ionization of [Cd(C6H5N3)(H2O)5]²⁺ in water to H⁺ and the conjugate base [Cd(C6H4N3)(H2O)5]⁺, ligand, in any protonation state: benzotriazole by LC-ωPBE-D3(BJ)/SMD//B3LYP-D4 with no outer waters and a literature proton hydration energy (remark: the same calculation in ωB97M-V/SMD missed its lab check; the method's mean absolute error on like measurements is 4.1 log units) → pKa value at 25 °C 7.1